Q: What does r2SCAN meta-GGA give for orthorhombic Nb3Ta2B6 (Cmmm)?
A: The hyperbolic bandwidth is 0.00 eV and the mean interband ε″ (800–2500 nm) is 37.

Task: estimate the r2SCAN meta-GGA result for tetragonal Al2Os2GdB (P4/mmm).
Answer: N(EF) 0.35 per eV per atom

Task: estimate the r2SCAN meta-GGA result for orthorhombic Zn5AuY2 (Cmcm).
Answer: volume 18.8 Å3/atom

Task: estimate the r2SCAN meta-GGA result for tetragonal Ti3ScSb2 (I4mm).
Answer: mean interband ε″ (800–2500 nm) 35